r2SCAN+rVV10 predicts that triclinic C24H26N4O4 (P-1, triclinic) has a N 2p orbital occupancy per atom of 3.3 and a VBM-referenced center of mass of the occupied N 2p partial DOS of -3.96 eV.
r2SCAN+rVV10 predicts that orthorhombic calcium zinc antimonide (CaZnSb2) (Pnma, orthorhombic) has a Zn 3d orbital occupancy per atom of 10, an occupied Zn 3d band center relative to the Fermi level of -8.03 eV, a Sb 5s orbital occupancy per atom of 1.8, an occupied Sb 5s band center relative to the Fermi level of -9.46 eV, a Sb 5p orbital occupancy per atom of 4.2 and an occupied Sb 5p band center relative to the Fermi level of -2.87 eV.
r2SCAN predicts that monoclinic P2Se3SnY6 (C2/m, monoclinic) has an Y 4d orbital occupancy per atom of 2.0, a Sn 5s orbital occupancy per atom of 1.3, an occupied Sn 5s band center relative to the Fermi level of -7.54 eV, a Sn 5p orbital occupancy per atom of 3.2, an occupied Sn 5p band center relative to the Fermi level of -1.79 eV and a P 3p orbital occupancy per atom of 4.0.
r2SCAN predicts that orthorhombic radium cerium europium oxide (RaCe2EuO6) (Pmc2_1, orthorhombic) has a Ce 5d orbital occupancy per atom of 1.5, an occupied Ce 5d band center relative to the Fermi level of -4.65 eV, a Ce 4f orbital occupancy per atom of 0.9, an occupied Ce 4f band center relative to the Fermi level of -3.12 eV, a Eu 5d orbital occupancy per atom of 0.9 and an occupied Eu 5d band center relative to the Fermi level of -4.19 eV.
r2SCAN gives orthorhombic titanium cobalt carbide (Ti4CoC2) (Cmcm, orthorhombic) a Ti 3d orbital occupancy per atom of 2.8, an occupied Ti 3d band center relative to the Fermi level of -2.14 eV, a Co 3d orbital occupancy per atom of 7.9, an occupied Co 3d band center relative to the Fermi level of -2.04 eV, a C 2p orbital occupancy per atom of 3.4 and an occupied C 2p band center relative to the Fermi level of -3.15 eV.
r2SCAN predicts that Ti5Mn4Ag (P4/mmm) has a Ti 3d orbital occupancy per atom of 2.9, an occupied Ti 3d band center relative to the Fermi level of -1.75 eV, a Mn 3d orbital occupancy per atom of 6.0, an occupied Mn 3d band center relative to the Fermi level of -1.76 eV, an Ag 4d orbital occupancy per atom of 9.8 and an occupied Ag 4d band center relative to the Fermi level of -5.40 eV.
r2SCAN+U gives Ba2CoF6 (P-1) a Ba 5p orbital occupancy per atom of 5.9, a VBM-referenced center of mass of the occupied Ba 5p partial DOS of -10.45 eV, a Co 3d orbital occupancy per atom of 7.2, a VBM-referenced center of mass of the occupied Co 3d partial DOS of -2.19 eV, a F 2p orbital occupancy per atom of 5.8 and a VBM-referenced center of mass of the occupied F 2p partial DOS of -3.30 eV.
r2SCAN gives Pr2Tl (Pmmn) a Pr 5d orbital occupancy per atom of 2.2, an occupied Pr 5d band center relative to the Fermi level of -1.17 eV, a Tl 6s orbital occupancy per atom of 1.3, an occupied Tl 6s band center relative to the Fermi level of -6.54 eV, a Tl 6p orbital occupancy per atom of 2.3 and an occupied Tl 6p band center relative to the Fermi level of -1.29 eV.
r2SCAN predicts that monoclinic lead rhodium fluoride (Pb2RhF7) (P2_1/c, monoclinic) has a Pb 6s orbital occupancy per atom of 1.9, a VBM-referenced center of mass of the occupied Pb 6s partial DOS of -5.61 eV, a Pb 6p orbital occupancy per atom of 0.6, a VBM-referenced center of mass of the occupied Pb 6p partial DOS of -4.70 eV, a Rh 4d orbital occupancy per atom of 7.1 and a VBM-referenced center of mass of the occupied Rh 4d partial DOS of -1.88 eV.
r2SCAN+rVV10 predicts that trigonal AsRb2SbSn2 (P3m1, trigonal) has an As 4p orbital occupancy per atom of 3.8 and a VBM-referenced center of mass of the occupied As 4p partial DOS of -2.60 eV.
r2SCAN gives hexagonal Sc-Pt compound ScPt3 (P6_3/mmc, hexagonal) a Sc 3d orbital occupancy per atom of 1.9, an occupied Sc 3d band center relative to the Fermi level of -2.92 eV, a Pt 5d orbital occupancy per atom of 8.9 and an occupied Pt 5d band center relative to the Fermi level of -3.35 eV.
r2SCAN+rVV10 gives triclinic cesium aluminum sulfide (Cs4Al2S5) (P-1, triclinic) a Cs 5p orbital occupancy per atom of 5.9, a VBM-referenced center of mass of the occupied Cs 5p partial DOS of -7.87 eV, an Al 3p orbital occupancy per atom of 1.7, a S 3p orbital occupancy per atom of 5.0 and a VBM-referenced center of mass of the occupied S 3p partial DOS of -1.50 eV.